{"formula": "hexagonal Dy(OH)3", "sg": "P63/m", "xc": "r2SCAN", "remark": "4f levels left out", "dE_g/dP [meV/GPa]": 30.5, "computed hydrostatic deformation potential of the gap (dE_g/dlnV) [eV]": -2.56, "computed direct-gap volume deformation potential a_V [eV]": -2.56, "bulk modulus of elasticity [GPa]": 83.9}